Calculated properties

Q: What does HSE06@PBE give for HfSSe in #12?
A: The computed bandgap energy is 1.2 eV.

Task: estimate the PBE0 result for Al3Ag2NaO6 in #12.
Answer: computed bandgap energy 3.7 eV

Q: What does HSE06@PBE give for rock salt rubidium chloride(001) in #225 (10.0 Å film)?
A: The computed bandgap energy is 6.0 eV.
When bulk RbCl (Fm-3m) is measured, the band gap is 8.3 eV.

Q: What does PBEsol give for a two-dimensional structure of PbCd2Br6?
A: The computed bandgap energy is 3.3 eV.

Q: What does PBEsol give for a two-dimensional structure of Ga2Al4Se5S?
A: The computed bandgap energy is 2.1 eV.

Q: What does TPSS give for Cs2PdI2Br4 in I4/mmm?
A: The computed bandgap energy is 0.8 eV.

Q: What does HSE06@PBE give for cesium lead iodide dibromide in #123?
A: The computed bandgap energy is 1.9 eV.

Task: estimate the PBEsol result for a film with its surfaces parallel to the (111) planes of Co3Ti (about 8 Å thick).
Answer: computed bandgap energy 0.0 eV

Task: estimate the HSE06@PBE result for a two-dimensional structure of antimony selenide in #62 (3 layers).
Answer: computed bandgap energy 1.2 eV
As measured, bulk Sb2Se3 (orthorhombic, Pnma) has a band gap of 1.2 eV.

Q: What does LDA give for a two-dimensional structure of B4N3P in #166 (3 layers)?
A: The computed bandgap energy is 2.5 eV.

Task: estimate the PBE+D3(BJ) result for PtSnS4 in #10.
Answer: computed bandgap energy 0.7 eV

Q: What does vdW-DF-cx give for Al3Ag in #12?
A: The computed bandgap energy is 0.0 eV.